First-principles data

tetragonal MnIr8 (space group I4/mmm); PET-OMat-S (machine-learned potential); K0: 266 GPa
monoclinic ZrMnO4 (space group P2_1/c); PBEsol+DMFT; highest long-lived on-site d-electron moment in the paramagnetic (PM) phase: 2.971 μB; max. d-shell μ_inst: 3.170 μB
tetragonal lanthanum disilicide (LaSi2) (space group I4_1/amd), at the lattice parameters of CmSi2; PBEsol+SOC; D(E) averaged from about 0.2 eV below to about 0.2 eV above EF: 0.526 states/eV per atom
trigonal In3AsSb2 (space group P-3m1), uniaxial strain ∥ [0001]: +1.6%; r2SCAN meta-GGA; unit-cell edge length a: 4.145 angstrom; c lattice constant: 21.46 angstrom; density ρ: 6.895 g/cc; average nearest-neighbor distance: 2.947 angstrom; minimum distance from Sb to its nearest neighbors: 3.008 angstrom; longest Sb bond length in the first coordination shell: 3.114 angstrom
rhombohedral Fe6PbSi (space group R-3m); DFT (PBEsol); density ρ: 9.750 g/cc; average nearest-neighbor distance: 2.355 angstrom; unit-cell edge length a: 4.055 angstrom; c lattice constant: 20.46 angstrom; ⟨dNN⟩ (Pb site, 14-fold coordination): 2.760 angstrom
triclinic C8H28F6N2O4V2 (space group P-1), at 0.5 gigapascals; rVV10; lowest zone-center optical phonon frequency (negative if imaginary): 45.74 cm-1
tetragonal ordered Hf0.5Zr0.5SiAs (space group P4mm), lattice parameters set to HfZrGe2As2 values; HSE06 hybrid DFT; D(E) averaged from about 0.2 eV below to about 0.2 eV above EF: 0.286 states/eV per atom
PtSi2O4 (space group P21/c), -3% uniaxial strain along [100]; r²SCAN+rVV10; unit-cell edge length a: 4.532 angstrom; b-axis lattice constant: 5.709 angstrom; c lattice constant: 6.212 angstrom; density ρ: 7.208 g/cc; average nearest-neighbor distance: 1.775 angstrom; minimum distance from O to its nearest neighbors: 1.728 angstrom
monoclinic Pb2WTiO6 (space group C2/m); TM; computed band-gap energy: 0.0 eV
orthorhombic Sn2Zn3Se2Te3 (space group Imm2); r2SCAN meta-GGA; average volume per atom: 25 Å3/atom
Nb9AsO25 (space group P4/n), +3% uniaxial strain along [110], other dimensions held; r²SCAN+rVV10; harmonic mean of the directional hole effective masses: 3.479 m₀; strain energy: 10.88 meV atom⁻¹; tension-positive uniaxial stress: 8.201 GPa
trigonal Ca2CN2H2 (space group P-3m1), lattice parameters set to Sr2CN2H2 values; HSE06 hybrid DFT; Debye temperature ΘD from the average sound velocity: 427.8 K
tetragonal K2GeCl6 (space group I4/m); SevenNet-l3i5 (machine-learned potential) (remark: without LO-TO splitting); highest phonon wavenumber at q = 0 (without LO–TO splitting): 284 cm-1
Al3InS4F4 (space group P3m1); GAM; CBM effective mass: 0.38 m₀
Pd6Cu2B (space group Fm-3m), +3% biaxial strain in the (001) plane, other dimensions held; MACE-MPA-0 (machine-learned potential); strain energy: 21.94 meV atom⁻¹; average in-plane stress (tensile positive): 7.658 GPa
IrRhPb4 (space group P4/mmm); PET-OMat-S (machine-learned potential); elastic stiffness constant C44: 3.64 GPa; Poisson's ratio νH in the Hill approximation: 0.452; longitudinal wave velocity of the polycrystalline aggregate: 2.757 km s⁻¹; polycrystalline transverse sound velocity: 0.816 km s⁻¹; Debye temperature ΘD from the average sound velocity: 94.49 K